When (cyclopentadienyl)tris(dimethylamido)hafnium adsorbed on a full inhibitor layer of acetylacetone (enol) (bound by Hacac + NH2* → C5H7O2* + NH3; 3.4 per nm²) on amorphous Si<sub>3</sub>N<sub>4</sub> with surface densities of 4.3 NH<sub>2</sub> and 4.3 NH per nm² (1.16 nm² supercell) is calculated with r2SCAN+rVV10 (remark: not checked against measurements; one patch of a glass that a learned potential made; the slab has a lower form), the adsorption energy for molecular (undissociated) adsorption, negative if favourable is -0.70 eV.

When tetrakis(ethylmethylamido)hafnium adsorbed on a full inhibitor layer of bis(dimethylamino)dimethylsilane (bound by SiMe2(NMe2)2 + H* → SiC4H12N* + C2H7N; 2.1 per nm²), less one molecule per cell, on a-SiO<sub>2</sub> with a surface OH coverage of 4.1 per nm² (1.45 nm² supercell) is calculated with ωB97M-V//r2SCAN+rVV10 (remark: not checked against measurements; one patch of a glass that a learned potential made; the reference layer relaxed to a lower form; the slab has a lower form), the adsorption energy for molecular (undissociated) adsorption, negative if favourable is -1.00 eV.